Simulation summary

[r²SCAN] LiCrN2 (space group Pna21): ρλ along the worst axis = 57.1 ×10⁻¹⁶ Ω m², degree of spin polarization of the current = 100 %
[r²SCAN] tetragonal Ir4BaSi4 (space group I4/m): ρλ along the worst axis = 51.8 ×10⁻¹⁶ Ω m²
[r²SCAN] BaIr (space group P63/mmc): ρλ along the worst axis = 79.4 ×10⁻¹⁶ Ω m²
[r²SCAN] tetragonal Rh2CoCr (space group I4/mmm): ρλ along the worst axis = 7.59 ×10⁻¹⁶ Ω m², degree of spin polarization of the current = -21 %
[r²SCAN] hexagonal MnTi2Si3 (space group P63/mmc): ρλ along the worst axis = 28.0 ×10⁻¹⁶ Ω m²
[r²SCAN] monoclinic Au5Ag6Pd (space group C2/m): ρλ along the worst axis = 11.8 ×10⁻¹⁶ Ω m²
[r²SCAN] tetragonal CrHfGe (space group I4/mmm): ρλ along the worst axis = 36.6 ×10⁻¹⁶ Ω m²
[r²SCAN] rhombohedral Ta3ZnMg4N8 (space group R-3m): ρλ along the worst axis = 33.6 ×10⁻¹⁶ Ω m²
[r²SCAN] orthorhombic Cu2MgCa2 (space group Immm): ρλ along the worst axis = 14.3 ×10⁻¹⁶ Ω m²
[r²SCAN] orthorhombic Ir2RhTi3 (space group Cmmm): ρλ along the worst axis = 10.2 ×10⁻¹⁶ Ω m²
[r²SCAN] monoclinic Sn3IrGe (space group C2/m): ρλ along the worst axis = 38.8 ×10⁻¹⁶ Ω m²
[r²SCAN] tetragonal Al12NbZr3 (space group P4mm): ρλ along the worst axis = 43.7 ×10⁻¹⁶ Ω m²